{"formula": "OH-terminated GaN(0001) with H2O replacing OH on one in four of the top Ga atoms", "case": "N atom (in C5H16NSi, which has no bond to the surface; bonded to H, 2 C and Si; donating an H bond to O) of reacted SiMe3(NMe2) (turned into C5H16NSi (with H from the slab, with no bond to the surface)), surface coverage 0.95 nm⁻²", "xc": "r²SCAN on r²SCAN+rVV10 geometries", "remark": "the slab has an unscreened polarization field; the surface is metastable, as it has a lower form; other products may be lower", "initial-state Bader charge of N (no core hole) [e]": -1.45, "QTAIM charge of N in the presence of the core hole, including the hole's charge [e]": -1.32, "Bader electron gain ΔN of the adsorbate in response to core ionization (overestimates the transferred charge)": 0.11}
{"formula": "reconstructed OH-terminated amorphous SiO2 surface with 5.5 HF/nm² added", "case": "recoil ejection of SiF3 from the surface, recoil: 23.74 eV to whole SiF3, direction: outward normal, Si-O bonds to surface: 2, depth of group's Si below highest atom: 1.77 Å, cell: 1.45 nm², temperature: 0 K, one trajectory", "xc": "r²SCAN molecular dynamics", "remark": "a learned potential made the glass", "largest force drawing SiF3 back toward the surface [eV/Å]": 7.61, "outward normal displacement Δz of SiF3 at the force maximum [Å]": 0.78, "emission angle θ with respect to the surface normal as the SiF3 comes clear [deg]": 22, "translational kinetic energy of SiF3 parallel to the surface at the moment of escape [eV]": 0.73, "ro-vibrational KE of SiF3 upon detachment from the surface [eV]": 1.76, "instantaneous kinetic energy of the substrate atoms as the SiF3 breaks clear [eV]": 3.46}
{"formula": "β-Si3N4(0001) covered with NH2 (6.0 nm⁻²) and NH (6.0 nm⁻²)", "case": "band of the umbrella of CH3 bonded to C (mixed with the wag of CH2 bonded to C and N; 2 modes per cell) at the reacting site before the step N-Hf(NH2)(NEtMe)2* + NH3 → N-Hf(NH2)2(NEtMe)* + HNEtMe (earlier: Hf(NEtMe)4 binds at N-H and loses NEtMe as HNEtMe, then NH3 replaces the grafted group's NEtMe with NH2, releasing HNEtMe), slab model with a cell area of 1.5 nm²", "xc": "DFT (PBEsol)", "remark": "not checked against measurements", "integrated IR absorption intensity per cell, polarised along the surface normal [km/mol]": 0.7}
{"formula": "magnesium oxide", "sg": "#225", "case": "substitutional N impurity at the O site, total magnetization (μB): 1 for q = +2, 2 for q = +1", "xc": "r2SCAN meta-GGA", "remark": "one charge is never the lowest (negative U); one charge would lose its carrier to a band", "ΔQ in the one-dimensional configuration coordinate diagram (+2/+1) [amu^½ Å]": 4.75, "maximum atomic displacement between charge states +2 and +1 [Å]": 0.76}
{"formula": "clean (001) surface of silicon with 2×1 periodicity", "case": "reaction Ge2H6(g) → Ge2H5* + H* (dissociative adsorption) at the two atoms of one dimer (bare Ge and bare Ge), 2.36 nm² simulation cell", "xc": "transition-state theory on rev-vdW-DF2//r²SCAN+rVV10", "remark": "r2SCAN+rVV10 missed its lab check on barriers; a barrierless path may exist", "log₁₀ of the first-order rate constant for reaction from the adsorbed state, in s⁻¹, at 400 °C": 7.0, "log₁₀ of the first-order rate constant for reaction from the adsorbed state, in s⁻¹, at 600 °C": 8.1}
{"formula": "wet-etch step in which aqueous F⁻ breaks the Si-H bond on silicon (modeled as the cluster SiH(SiH3)(OH)-H)", "case": "3 additional explicit water molecules, 1 M etchant, associative mechanism", "xc": "ωB97M-V/C-PCM//B3LYP-D4", "remark": "this method missed its lab check", "ΔGRC relative to isolated reactants (T = 25 °C) [kJ/mol]": 21.4, "Gibbs energy of the addition intermediate at 25 °C measured from the isolated reactants [kJ/mol]": 25.2, "ΔG(separated reactants → TS2) at 25 °C (2 H transfers with Si–H bond breaking) [kJ/mol]": 75.7, "Gibbs free energy change from the separated reactants to the product complex at 25 °C [kJ/mol]": -51.8}
{"formula": "m-zirconia", "case": "substitutional Ta impurity at the Zr site adjacent to a substitutional Al impurity at the Zr site, charge +1, spin 1/2, about C1 symmetry, nucleus: Ta with 7 O at 1.95 to 2.26 Å, part of the defect, 4.04 Å from the atom with the most spin", "xc": "HSE06 hybrid DFT", "remark": "transition-metal guests' couplings missed their lab check; a lower, rearranged state exists; the isotropic part lacks core polarization; in a test radical the isotropic part was over 25% off the all-electron value", "A_dip(¹⁸¹Ta) (A∥ = A_iso + 2A_dip) [MHz]": 0.26}
{"formula": "amorphous In-Zn oxide (In:Zn = 1:5)", "case": "Zn atom (bonded to 4 O; to 3 O without the defect; 2.88 Å from the defect) at an O vacancy holding one H (charge -1; as H on metal; the missing O was bonded to 1 In and 3 Zn; nearest metals Zn at 1.7 Å, Zn at 1.9 Å, In at 2.1 Å, Zn at 2.6 Å and Zn at 2.9 Å)", "xc": "r2SCAN meta-GGA", "remark": "not checked against measurements; a learned potential made the glass; it may ionize in a larger cell; metals trap two of the electrons, and in HSE06 such forms are almost never as stable as charge +1; without the cell's charged background, about 0.2 eV higher per unit of positive charge; with the core hole its sign may differ", "initial-state ΔBE(Zn 1s) vs. the Zn mean in the defect-free film [eV]": -0.05, "initial-state contribution to the Zn 1s binding energy shift, referenced to the same atom with no defect present [eV]": -0.69}
{"formula": "alpha-Al2O3", "sg": "R-3c", "case": "Hf on Al's site next to Mg on Al's site, charge -1, spin 1/2, about C3 symmetry, nucleus: Al with 6 O at 1.82 to 2.00 Å, 2.9 Å from the atom with the most spin, mean of 3 alike", "xc": "PBEsol on HSE06 geometries", "remark": "the isotropic part lacks core polarization", "²⁷Al isotropic hyperfine coupling constant [MHz]": 30.6, "²⁷Al anisotropic hyperfine constant b (A∥ = a + 2b) [MHz]": 0.39}
{"formula": "V_O with added Se near the a-Al2O3/a-InGaZnO4 interface", "case": "0.2 Å into the a-InGaZnO4 from interface 1", "xc": "HISS", "remark": "one site in one model; the passivant doesn't stay bonded at the defect; includes a wider rearrangement of the stack; an unsure charge correction; its depth differs with its charge; the same calculation in HSE06 missed its lab check", "(+6/+4) charge transition level above the a-InGaZnO4 VBM [eV]": 1.47}
{"formula": "IrO2", "sg": "P42/mnm", "case": "Mo on Ir's site", "xc": "r2SCAN meta-GGA", "remark": "not checked against measurements", "defect formation energy of dissolved Mo, chemical potentials fixed by bulk Mo and bulk Ir [eV]": -3.39}
{"formula": "polar orthorhombic (Pca21) HfO2 with Sr on 6.25% of the cation sites and W on 6.25% of the cation sites", "case": "fully relaxed Hf28Sr2W2O64 supercell, one special quasi-random structure", "xc": "HSE06 hybrid DFT", "mean strain-clamped static permittivity, electronic plus ionic": 24.2, "low-frequency dielectric constant along [100], the long axis, at constant strain": 20.1, "low-frequency dielectric constant along [010], clamped cell": 26.8, "static dielectric constant along the polar c axis at fixed strain": 25.7}
{"formula": "AlN, layered hexagonal, buckling suppressed by constraint, cation-site dopants Zn (25%) and Sn (25%)", "case": "fully relaxed Al24Zn12Sn12N48 supercell, one special quasi-random structure", "xc": "HSE06 on r²SCAN+rVV10 geometries", "remark": "not checked against measurements", "ΔE relative to wurtzite [meV per formula unit]": 295.9}
{"formula": "TaCl5 adsorbed on 4H-SiC(0001), with one H on each top Si atom", "case": "coverage 1.02 per nm², intact", "xc": "ωB97M-V//r²SCAN+rVV10", "remark": "not checked against measurements", "E_slab+ads − E_slab − E_ads,free [eV]": -0.44}
{"formula": "rutile germanium dioxide", "sg": "#136", "case": "Ag interstitial migration, path: the lowest for long-range travel along one line, charge +1", "xc": "DFT (PBEsol)", "remark": "not checked against measurements", "diffusion barrier [eV]": 0.19}
{"formula": "amorphous In-Ga-Zn oxide (In:Ga:Zn = 3:1:2)", "case": "Ga atom (bonded to 4 O; 2.86 Å from the defect) at an O vacancy (charge 0; the missing O was bonded to 3 In and 1 Ga; nearest metals In at 1.9 Å, In at 2.1 Å, In at 2.3 Å, Ga at 2.9 Å and Zn at 3.3 Å)", "xc": "LAK on r²SCAN geometries", "remark": "such values missed their lab check; a learned potential made the glass", "⁷¹Ga C_Q [MHz]": 27.9}